Rb2PtS2 (Cmc21) by r²SCAN+rVV10 → electron mass (along a) 0.33 m_e, electron mass (along c) 1.9 m_e, electron mass (along b) 9.2 m_e
C10H6Cu2N4 (C2/c, no. 15) by r²SCAN+rVV10 → hole mass (along c) 1.5 m_e, hole mass (along b) 18 m_e, hole mass (normal to the bc plane) 36 m_e
Co1 Fe1 Rh1 (I4mm, no. 107) by r²SCAN → field gradient Vzz (Fe) 0.56 ×10²¹ V/m², field gradient's asymmetry (Fe) 0.00, field gradient Vzz (Co) 1.33 ×10²¹ V/m², field gradient's asymmetry (Co) 0.00, quadrupole coupling size (Co) 13.5 MHz, highest NQR line (Co) 2.89 MHz
MgGa2Se4 (I-42m) by r²SCAN+rVV10 → distance to the next valence band 0.00 eV
As1 F1 O4 Sn1 (Pnma, no. 62) by r²SCAN → bulk modulus 54 GPa
UNiSn (F-43m) by r²SCAN → electrons per atom (filled shells, Sn 5s) 1.2, band centre from the Fermi level (filled shells, Sn 5s) -7.52 eV, electrons per atom (filled shells, Sn 5p) 2.7, band centre from the Fermi level (filled shells, Sn 5p) -2.35 eV
Pt1 Rh1 Ti2 (P4/mmm, no. 123) by r²SCAN → states at the Fermi level per eV per atom of its element (Ti 3d) 1.02, states at the Fermi level per eV per atom of its element (Rh 4d) 0.27, states at the Fermi level per eV per atom of its element (Pt 5d) 0.18
As1 Cr1 Se3 (Pnma, no. 62) by r²SCAN+rVV10 → nearest neighbours (As–Se) 2.46 Å, nearest neighbours (Cr–Se) 2.49 Å